Simulation summary

formula & space group & method & result \\
\hline
AgH & P63/mmc & PBEsol & electronic DOS in a window of about ±0.2 eV centered on the Fermi energy 0.132 states/eV per atom \\
tetragonal Pt$_{3}$Sc$_{2}$Ca & P4/mmm, no. 123 & HSE06 & electronic DOS in a window of about ±0.2 eV centered on the Fermi energy 0.464 states/eV per atom \\
hexagonal PtRu$_{2}$ & P$\bar{6}$2m, no. 189 & HISS & electronic DOS in a window of about ±0.2 eV centered on the Fermi energy 0.942 states/eV per atom \\
cubic MoTaNb$_{2}$ & Fm$\bar{3}$m, no. 225 & HSE06 & electronic DOS in a window of about ±0.2 eV centered on the Fermi energy 0.918 states/eV per atom; Fermi-surface average of v$_{F}$ 6.868 10⁵ m/s \\